Co2VGe (#225) by LDA -> net magnetic moment μ 0.5 Bohr magnetons per atom